SevenNet-0 (machine-learned potential) run on K3Au2I (P4/mmm, tetragonal) finished: formation energy = -0.7 eV/atom
HSE run on Y6AlCr2N3 (C2/m) (remark: not the ground state) finished: formation energy = -0.8 eV/atom